{"compound": "rutile SnO2", "space_group": "P42/mnm", "system": "Co on Sn's site, charge -1, spin 2, about D2h symmetry, nucleus: Sn with 6 O at 2.04 to 2.09 Å, 3.15 Å from the atom with the most spin, mean of 2 alike", "method": "HSE", "remark": "the isotropic part lacks core polarization", "A(¹¹⁹Sn) principal value (smallest in magnitude) [MHz]": 36.4, "intermediate-magnitude principal value of the ¹¹⁹Sn hyperfine tensor [MHz]": 36.8, "largest-magnitude principal value of the ¹¹⁹Sn hyperfine tensor [MHz]": 38.3}